Computed values

Compound; Space group; System; Functional; Remark; Defect formation energy [eV]
ScHf3Te8; C2/m; neutral Sc-on-Hf antisite (site 1 of 2), 24-atom cell, from the pure elements; HSE06+D3(BJ); doubtful: it includes the strain energy of another functional's geometry; -0.19